First-principles data

1. Ta2Nb3TiC6 [No. 156]: hybrid DFT (HSE06) average DOS within approximately ±0.4 eV of the Fermi level 0.275 states/eV per atom
2. ordered Hf0.25Zr0.75Ge [No. 8]: LAK average DOS within approximately ±0.4 eV of the Fermi level 0.346 states/eV per atom
3. Mg2Sc2Co [No. 139]: DFT (r2SCAN) average DOS within approximately ±0.4 eV of the Fermi level 0.405 states/eV per atom, spin polarisation near the Fermi level 19.93 %, largest on-site spin moment 1.456 Bohr magnetons
4. ordered NiAl1.5In0.5 [No. 224]: hybrid DFT (HSE06) (remark: doubtful) average DOS within approximately ±0.4 eV of the Fermi level 0.313 states/eV per atom